Crystal & Space group & Case & Method & Remark & Result & experimental value \\
\hline
CeLaCd3Pb3 & P-4m2 & biaxial ε_∥ = -2.4%, (100) plane & GGA-PBEsol & - & mean density of states in a window of roughly ±0.2 eV centred on E_F 1.194 states/eV per atom; E_strained − E_unstrained 9.706 meV per atom; average of the two in-plane principal stresses (tension taken as positive) -2.537 GPa & - \\
Mg5SSeTe3 & R3m & - & r²SCAN & - & E_form -1.21 eV atom⁻¹ & - \\
Na2SnI4 & Cmmm & - & SCAN+rVV10 & - & V/N 36.8 Å^3/atom & - \\
8H-SiC & P63mc & biaxial ε_∥ = -2.4%, (11-20) plane & WC & - & conduction-band effective mass 0.38 mₑ & unstrained SiC (α, P63mc): electron mass 0.6 m_e (averaged effective mass) \\
Hf3TiC2Te2 & P-3m1 & - & LDA & - & mean density of states in a window of roughly ±0.4 eV centred on E_F 0.281 states/eV per atom & - \\
Cu2InAlSe4 & Aem2 & - & PET-OMat-S (machine-learned potential) & - & K_0 56 GPa & - \\
KAuCdSe2 & P2/c & - & AM05 & - & hole effective mass (harmonic mean over directions) 0.790 mₑ & - \\
Mn6Al2BC & R-3m & - & PET-OMat-S (machine-learned potential) & - & Voigt–Reuss–Hill shear modulus 92.77 GPa; Young's modulus (Voigt–Reuss–Hill average) 233.4 GPa; C11 276.2 GPa; C12 90.59 GPa; C13 113.9 GPa; C33 258.3 GPa & - \\
Sc5Sb4Se & I4/m & on the lattice of Sc5Sb4Te & HSEsol & - & mean density of states in a window of roughly ±0.2 eV centred on E_F 0.211 states/eV per atom & - \\
Co5PbGe & P4/mmm & - & PBEsol+SOC & - & mean density of states in a window of roughly ±0.2 eV centred on E_F 1.687 states/eV per atom; largest atomic spin magnetic moment 1.385 μB; largest orbital moment magnitude on any atom 0.086 μB & - \\
YNi3 & R-3m & - & GGA-PBEsol & - & E_form -0.41 eV atom⁻¹ & - \\
Ti3SiB & Cmcm & - & LDA & - & mean density of states in a window of roughly ±0.2 eV centred on E_F 0.744 states/eV per atom & - \\
LaNi7O12 & Im-3 & - & GGA-PBEsol & - & mean density of states in a window of roughly ±0.4 eV centred on E_F 0.694 states/eV per atom; spin polarization P close to the Fermi level -21.42 %; largest atomic spin magnetic moment 0.489 μB & - \\
Hf6PtSn & P3 & - & PET-MAD-S 1.6 (machine-learned potential) & - & V/N 20.5 Å^3/atom & - \\
Ga3AlN3Sb & Pm & - & HSE06 & - & calculated band gap 0.00 eV & - \\
Ga4AlBAs6 & P3m1 & biaxial ε_∥ = +1%, (11-20) plane & r²SCAN0 & - & calculated E_g^dir 1.458 eV & - \\
La2N3 & P-3m1 & - & OFR2 & - & E_form -0.64 eV atom⁻¹ & - \\
Ir3CuAl3 & R3m & biaxial ε_∥ = -1.2%, (10-10) plane & GGA-PBEsol & - & mean density of states in a window of roughly ±0.2 eV centred on E_F 0.607 states/eV per atom; E_strained − E_unstrained 5.189 meV per atom; average of the two in-plane principal stresses (tension taken as positive) -5.048 GPa & - \\
TaNbNi2Si2 & Pmn21 & under 16 GPa & HSE06 & - & mean density of states in a window of roughly ±0.4 eV centred on E_F 0.375 states/eV per atom & - \\
Mn2Au3 & I4/mmm & - & r²SCAN & - & V/N 16.7 Å^3/atom & - \\
Cs3ClBr2 & P-3m1 & - & r²SCAN & doubtful & hole effective mass (harmonic mean over directions) 2.346 mₑ & - \\
Mg2Al2S3Te2 & P-3m1 & - & BEEF-vdW & - & K_0 23 GPa & - \\
EuPt & P63/mmc & - & PET-OMat-S (machine-learned potential) & - & E_form -0.98 eV atom⁻¹ & - \\
Pb2Hf7O16 & R-3 & under +1.8% shear between [1-100] and [0001] & r²SCAN & - & conduction-band effective mass 0.77 mₑ & - \\
TaFeN4 & P21212 & - & PET-OMat-S (machine-learned potential) & - & E_form -0.12 eV atom⁻¹ & - \\
PtMnPb2O6 & R-3 & - & r²SCAN & - & mean density of states in a window of roughly ±0.2 eV centred on E_F 0.239 states/eV per atom; spin polarization P close to the Fermi level 54.46 %; largest atomic spin magnetic moment 3.193 μB & - \\
Cs2Pt4SeS5 & Cm & - & HSE06 & - & conduction-band effective mass 0.49 mₑ & - \\
Cs2KVBr6 & Fm-3m & spin-restricted & MS2 & doubtful: the average over energy may be far from the value at the Fermi level itself, and can even change the other way & mean density of states in a window of roughly ±0.4 eV centred on E_F 0.831 states/eV per atom & - \\
InBiSe2 & R3m & uniaxial strain ε = +0.5% along [1-100] & rSCAN & - & hole effective mass (harmonic mean over directions) 0.257 mₑ & - \\
Mo2GaSi & P63/mmc & - & PET-OMAD-S (machine-learned potential) & - & E_form 0.06 eV atom⁻¹ & - \\
TiCo2PtSi5 & P3m1 & in the TiCo2NiSi5 lattice & MS-PBEl & - & mean density of states in a window of roughly ±0.2 eV centred on E_F 0.373 states/eV per atom & - \\
Zn3P2O8 & P-1 & uniaxial strain ε = -1.5% along [010] & evGW0@PBEsol & - & calculated E_g^dir 6.441 eV & - \\